Calculated properties

Compound, System, Method, Remark, Result
AlH2* + CuI* -> AlH2I* + Cu* on Al/Cu-terminated θ CuAl2 (101), -, rev-vdW-DF2, this method missed its lab check, activation barrier with respect to the separately adsorbed reactants 0.24 eV
reaction RhCl(PF3)2* + B* → Rh(PF3)2* + BCl* on Rh(211) precovered with 11.2 B per nm², lateral cell area: 1.78 nm², r²SCAN+rVV10//rev-vdW-DF2, the same calculation in rev-vdW-DF2 missed its lab check on clean surfaces' barriers; the surface itself rearranges; a bond is so stretched that an adsorbate may be little more than its pieces; it may split as it lands; the slab's lower magnetic state isn't used, activation barrier with respect to the separately adsorbed reactants 1.16 eV
the reaction NH3* + I* → NH2* + HI* on Mo(110) precovered with 6.2 I per nm², 1.12 nm² cell, RPBE//rev-vdW-DF2, "the barrier may be too high, as the path starts above the reactants' lowest state; the top lies below the separated reactants or products", activation barrier with respect to the separately adsorbed reactants 1.54 eV; reverse activation barrier from the separately adsorbed products -0.09 eV
surface reaction HI* + O* → OH* + I* on the Si/Ti-terminated Ti5Si3(0001) surface, -, optB88-vdW//rev-vdW-DF2, "the same calculation in rev-vdW-DF2 missed its lab check; the program warned about an electronic state; an adsorbed atom has sunk below the surface; the barrier may be far too high, as the path may not begin at the reactant's lowest pose", activation barrier with respect to the separately adsorbed reactants 0.75 eV
the reaction Ir(acac)(CO)2* + O* → Ir(acac)(CO)* + CO2* on Ir(111) precovered with 7.4 O per nm², "1.61 nm² cell, acac: acetylacetonate", optB88-vdW//rev-vdW-DF2, "the same calculation in rev-vdW-DF2 missed its lab check on clean surfaces' barriers; the barrier may be too low, as DFT didn't follow the whole path", activation barrier with respect to the separately adsorbed reactants 1.62 eV
reaction ZrCl4* + Al* → ZrCl3* + AlCl* on Al-terminated D023-ZrAl3(110), -, optB88-vdW//rev-vdW-DF2, "the same calculation in rev-vdW-DF2 missed its lab check; the saddle is only one stage's, and another may be higher; the barrier may be too low, as DFT didn't follow the whole path; DFT didn't follow the whole path", activation barrier with respect to the separately adsorbed reactants 1.05 eV
*N2H4 + *I → *NH2NH + *HI step over N-terminated ε-phase TaN(10-11), -, RPBE//rev-vdW-DF2, -, activation barrier with respect to the separately adsorbed reactants 1.68 eV
reaction Ti(N(CH3)2)3(Cp)* + H* → Ti(N(CH3)2)3* + CpH* on Si/Ti-terminated C54-TiSi2(131) (axes a < b < c), -, optB88-vdW//rev-vdW-DF2, "the same calculation in rev-vdW-DF2 missed its lab check; an adsorbate's ring lies on the surface, and has nearly left its metal; only an estimate, as no saddle converged", activation barrier with respect to the separately adsorbed reactants 0.34 eV
conversion of adsorbed CH2C(C)C(CH3)CO and adsorbed oxygen into adsorbed CHC(C)C(CH3)CO and adsorbed OH on Ru(10-15), -, optB88-vdW//rev-vdW-DF2, "the same calculation in rev-vdW-DF2 missed its lab check; the barrier may be far too high, as the path may not begin at the reactant's lowest pose", activation barrier with respect to the separately adsorbed reactants 1.98 eV
reaction AlI* + H* → Al* + HI* on Al/Cu-terminated η2-CuAl(001) (axes b < c < a), -, RPBE//rev-vdW-DF2, "the path's real top is probably higher; probably too high; only an estimate, as no saddle converged", activation barrier with respect to the separately adsorbed reactants 1.58 eV
Al(CH3)2Cl2* + RuCl3* → Ru(CH3)Cl3* + Al(CH3)Cl2* on RuAl(110) (Al/Ru termination), -, r²SCAN+rVV10//rev-vdW-DF2, "the same calculation in rev-vdW-DF2 missed its lab check; a bond is so stretched that an adsorbate may be little more than its pieces; close to its periodic image, so may depend on the cell's size; only an estimate, as no saddle converged; the slab's lower magnetic state isn't used", activation barrier with respect to the separately adsorbed reactants 0.01 eV
Al(CH3)2Cl2* + NiCl* → Al(CH3)Cl2* + Ni(CH3)Cl* step on the (100) surface of NiAl with Al termination, -, r²SCAN+rVV10//rev-vdW-DF2, "the same calculation in rev-vdW-DF2 missed its lab check; the saddle is only one stage's, and another may be higher; DFT didn't follow the whole path", activation barrier with respect to the separately adsorbed reactants 0.26 eV
the reaction Co(tmeda)Cl2* + Si(CH3)3* → Co(tmeda)Cl* + SiCl(CH3)3* on Co(0001), tmeda: tetramethylethylenediamine, RPBE//rev-vdW-DF2, "a bond is so stretched that an adsorbate may be little more than its pieces; the barrier may be far too high, as the path may not begin at the reactant's lowest pose; the path may not begin at the reactant's pose; only an estimate, as no saddle converged", activation barrier with respect to the separately adsorbed reactants 1.84 eV
MoBr4* + Si* → MoBr3* + SiBr* step on the Si-terminated hexagonal MoSi2 (10-11) surface, -, RPBE//rev-vdW-DF2, the surface itself rearranges; a much lower path may exist; further bonds break past the saddle, activation barrier with respect to the separately adsorbed reactants 1.29 eV
WCl6* + AlH3* → WCl5* + AlH3Cl* on W(110), -, RPBE//rev-vdW-DF2, "close to its periodic image, so may depend on the cell's size; the path may rise further; only an estimate, as no saddle converged; further bonds break past the saddle", activation barrier with respect to the separately adsorbed reactants 0.76 eV
reaction Hf(CH3O)(MeCp)2(NH)* + H* → Hf(MeCp)2(NH)* + CH3OH* on Hf/N-terminated HfN(100), -, r²SCAN+rVV10//rev-vdW-DF2, "the same calculation in rev-vdW-DF2 missed its lab check; a much lower path may exist; only an estimate, as no saddle converged", activation barrier with respect to the separately adsorbed reactants 3.24 eV